one-shot HSE06 on r²SCAN+rVV10 orbitals and geometries predicts that an unsupported (101) nanosheet comprising 6 cationic layers of t-ZrO2 (P42/nmc) (indices referred to a 3.6 × 3.6 × 5.2 Å cell, clean surfaces, 2 Ga substituting for Zr and 1 O vacancy per 45 Å² surface cell, dopants in the second cation layer from the surface) (remark: the same calculation in r2SCAN+rVV10 missed its lab check; the doped film is only metastable with the dopants in the middle) has a segregation energy of Ga from the film's middle, negative if favorable of -0.408 eV per Ga.